Computed values

(10-10)-oriented MoNiP surface in P-62m, Mo termination above P; r²SCAN; outer atoms move out from slab middle (Mo): -0.20 Å
MgTe2O5 in Pbcn, vacant oxygen site (Va_O), site 8d at 0.19 0.21 0.18; HSE (remark: further charges may be stable); transition level above valence band (+2/0): 1.21 eV; transition level below conduction band (+2/0): 2.15 eV